Calculated properties

RbTl2InCl6 (space group R-3)
functional: r2SCAN+rVV10
V/N: 31.2 Å3/atom

CaAg3Al (space group P6_3/mmc, hexagonal)
functional: r²SCAN
V/N: 21.0 Å3/atom